DFT results

Formula & Case & Theory & Remark & Result \\
\hline
gallium(III) phosphide & P vacancy, defects of charge +3 at 1 × 10²⁰ cm⁻³, no scattering by free electrons or holes & HSE06 (partly with r²SCAN force constants) + T-matrix and Boltzmann transport & the same calculation in r2SCAN missed its lab check on dopants that give free carriers; the defect's scattering is probably a little low; a lower structure may have been missed; this charge state may not be the stable one & reduction of the lattice thermal conductivity at 300 K 75 %; added thermal resistivity at 300 K 26 m K/kW \\
V_N defect in the interface region of Si₃N₄ on Si(111) & 3-coordinated site (all Si) in amorphous Si₃N₄, 4.2 Å away from interface 2 & HISS & one site in one model; shallow levels aren't counted; includes a wider rearrangement of the stack & stable charge with the Fermi level at the VBM of Si 1 e; stable charge with the Fermi level at the CBM of Si 0.00 e \\
SiH₂N(CH₃)₂* dissociation to N(CH₃)₂* + SiH₂* on Si-terminated MoSi₂(112) (tetragonal phase) & - & RPBE//rev-vdW-DF2 & not checked against measurements & reaction energy (each species adsorbed separately) -0.16 eV \\
gas-phase reaction [Ga(OMe)3]2 → 2 Ga(OMe)3 & - & PBE0-D3(BJ) & not checked against measurements & dissociation enthalpy at 298 K 197.9 kJ/mol; reaction entropy at 298 K and 1 bar 203 J/(mol K) \\